Simulation summary

non-crystalline In–Ga–Zn oxide with [In]:[Ga]:[Zn] = 1:3:2, O atom (bonded to 2 Ga and 2 Zn; to 2 Ga and 1 Zn without the defect; 3.46 Å from the defect) at interstitial H (charge -1; as H on metal; nearest metals Ga at 1.6 Å, Ga at 2.4 Å, Zn at 2.4 Å, Ga at 2.8 Å and Zn at 2.9 Å)
functional: DFT (r2SCAN)
remark: such values missed their lab check; a learned potential made the glass; usually not the lowest form at this charge; includes a lasting rearrangement of the glass
quadrupole coupling C_Q of ¹⁷O: -3.44 MHz
field-gradient asymmetry η: 0.54

an O vacancy in amorphous InGaZnO4 of low density (4.75 g/cm³), 168-atom sample no. 3, Fermi level at the conduction band minimum, against ½O2
functional: DFT (r2SCAN)
remark: a learned potential made the glass; not checked against measurements
formation energy at the most stable site (charge +2): 2.43 eV
formation energy at the most stable site (charge 0): 2.52 eV

amorphous SiO2 with 4.1 OH per nm², reaction O-H* + MoO2Cl2 → O-MoO2Cl* + HCl at a full inhibitor layer of trimethoxy(phenyl)silane (bound by SiPh(OMe)3 + H* → SiC8H11O2* + CH4O; 2.1 per nm²), less one molecule per cell,, 1.45 nm² cell, gas at 10 Pa
functional: transition-state theory on HSE06-D3(BJ)//r2SCAN+rVV10
remark: not checked against measurements; one patch of a glass that a learned potential made; the reference layer relaxed to a lower form; the slab has a lower form; with estimated vibrations
log10 of the net rate per site in s⁻¹, ignoring competing reactions (250 °C): 0.8
log10 of the net rate per site in s⁻¹, ignoring competing reactions (400 °C): 0.5
log10 of the net rate per site in s⁻¹, ignoring competing reactions (550 °C): 0.3

amorphous GaZnO_x (Ga/Zn = 1/5), metal atom (of those within 4 Å) whose 1s level changes most at interstitial H (charge +1)
functional: HSE06 on r2SCAN geometries
remark: such values missed their lab check; a learned potential made the glass; some sites include a lasting rearrangement of the glass
size of the quadrupole coupling C_Q of ⁶⁷Zn (mean over 6 sites where that is Zn): 22.3 MHz
size of the quadrupole coupling C_Q of ⁶⁷Zn (lowest of 6 sites where that is Zn): 14.5 MHz
size of the quadrupole coupling C_Q of ⁶⁷Zn (highest of 6 sites where that is Zn): 32.6 MHz
scatter (1σ) of the size of the quadrupole coupling C_Q of ⁶⁷Zn (over 6 sites where that is Zn): 6.0 MHz

bare copper(111), reaction Ru(EtCp)2 → C14H17Ru* + H* (by C-H scission; Ru(EtCp)2 = bis(ethylcyclopentadienyl)ruthenium) at a full inhibitor layer of pivalic acid (bound by tBuCOOH → C5H9O2* + ½ H2; 3.4 per nm²), 1.48 nm² supercell, gas pressure 10 Pa
functional: transition-state theory on optB88-vdW//r2SCAN+rVV10
remark: not checked against measurements; an unconfirmed saddle; assumes that the H is carried off; the inhibitors move aside, over an unknown barrier; with estimated vibrations
log10 of the net rate per site in s⁻¹, ignoring competing reactions (150 °C): -19.0
log10 of the net rate per site in s⁻¹, ignoring competing reactions (250 °C): -15.5
log10 of the net rate per site in s⁻¹, ignoring competing reactions (350 °C): -13.1

amorphous InGaO_x (In/Ga = 3/1), O vacancy (charge +1; the missing O was bonded to 1 In and 2 Ga; nearest metals Ga at 1.7 Å, Ga at 2.2 Å, In at 2.2 Å, In at 3.2 Å and Ga at 3.2 Å)
functional: LAK on r2SCAN geometries
remark: not checked against measurements; a learned potential made the glass; this form is never the stable one in HSE06
standard deviation of the whole ESR pattern from In, Ga and H hyperfine splittings: 74.2 mT
standard deviation of the whole ESR pattern from In, Ga and H hyperfine splittings (without the nucleus that adds most): 29.0 mT
participation ratio of the spin (as a share of a cell of about 180 atoms): 0.043

zinc-blende carborundum, Li_{i}, q = +1, n_def = 1 × 10²⁰ cm⁻³, no scattering by free carriers
functional: PBEsol (partly with r2SCAN force constants) + T-matrix and Boltzmann transport
remark: the same calculation in r2SCAN missed its lab check on dopants that give free carriers; the defect's scattering is probably a little low; may not be converged in the phonon mesh
lattice thermal conductivity at 300 K (free paths limited by boundaries to 20 nm): 33.3 W/(m K)
lattice thermal conductivity at 300 K (free paths limited by boundaries to 100 nm): 88.5 W/(m K)
lattice thermal conductivity at 300 K (free paths limited by boundaries to 1000 nm): 199 W/(m K)

TiAl2 in No. 65, 0.2 atomic percent excess titanium, in the setting with a shorter than b
functional: PBEsol + dilute-defect thermodynamics
remark: the same calculation in r2SCAN missed its lab check on diffusion in compounds; may not be converged with the cell's size
effective activation energy at 300 °C of diffusion by the Al antisite-vacancy pair, formation plus migration (along b): 6.76 eV